Calculated properties

Er6Ni2Sn (Immm, #71) | r2SCAN | real part of the dielectric function at 633 nm -2.1 | dielectric loss factor ε″ at 633 nm wavelength 19
CaIn2SnTe4 (P2/m, #10) | r2SCAN+rVV10 | real part of the dielectric function at 633 nm 12 | dielectric loss factor ε″ at 633 nm wavelength 23
Hf2PdP2 (P6_3/mmc, #194) | r2SCAN | real part of the dielectric function at 633 nm 3.7 | dielectric loss factor ε″ at 633 nm wavelength 20
YScAg4 (Cmmm, #65) | r2SCAN | real part of the dielectric function at 633 nm 2.9 | dielectric loss factor ε″ at 633 nm wavelength 20
Zn3Al2 (R-3m, #166) | r2SCAN | real part of the dielectric function at 633 nm -44 | dielectric loss factor ε″ at 633 nm wavelength 36
Fe5Ge (Cmmm, #65) | r2SCAN | real part of the dielectric function at 633 nm -3.8 | dielectric loss factor ε″ at 633 nm wavelength 18
Ba2Pd4Ga3Si (P-4m2, #115) | r2SCAN | real part of the dielectric function at 633 nm -11 | dielectric loss factor ε″ at 633 nm wavelength 12
Sc4Cu2ZnGa (R-3m) | r2SCAN | real part of the dielectric function at 633 nm 2.3 | dielectric loss factor ε″ at 633 nm wavelength 13
Ca3Zn3Al8 (Immm) | r2SCAN | real part of the dielectric function at 633 nm -3.0 | dielectric loss factor ε″ at 633 nm wavelength 32
LaAg2GeSi (I4mm) | r2SCAN | real part of the dielectric function at 633 nm 4.3 | dielectric loss factor ε″ at 633 nm wavelength 14
Ti4Ge2CO (P-3m1, #164) | r2SCAN | real part of the dielectric function at 633 nm -1.4 | dielectric loss factor ε″ at 633 nm wavelength 19
YPd4Au (F-43m) | r2SCAN | real part of the dielectric function at 633 nm -4.2 | dielectric loss factor ε″ at 633 nm wavelength 23